crystal & space group & method & result \\
\hline
triclinic C$_{4}$H$_{10}$O$_{3}$Se$_{3}$ & P1 & r2SCAN+D4 & density 2.40 g/cm³ \\
rhombohedral Mn$_{2}$V$_{3}$O$_{8}$ & R$\bar{3}$ & r2SCAN+U & largest atomic moment 3.96 μB; magnetisation 0.00 T; lead of parallel spins over the best other order -10.4 meV per magnetic atom \\